DFT results

* Al2MoTi3 (space group P-3m1): r2SCAN bulk modulus K 146 GPa
* Zn3CdTe4 (space group P-4m2): r2SCAN+rVV10 bulk modulus K 50 GPa
* NaClO4·2H2O (space group P-1): r2SCAN+rVV10 bulk modulus K 19 GPa
* B2 ruthenium monosilicide: PBEsol bulk modulus K 278 GPa